Compound & System & Theory & Remark & Principal ⁵¹V hyperfine value (smallest in size) [MHz] & Principal ⁵¹V hyperfine value (middle in size) [MHz] & Principal ⁵¹V hyperfine value (largest in size) [MHz] & Core-polarization part of the isotropic ⁵¹V hyperfine coupling [MHz] \\
\hline
AlN & aluminum-site vanadium, charge -1, spin 3/2, about C1 symmetry, nucleus: V with 4 N at 2.06 to 2.11 Å, part of the defect and with the most spin & DFT-HSE06 & transition-metal guests' couplings missed their lab check; the orbital term is left out, and may be large & -67.0 & -89.3 & -107 & -204 \\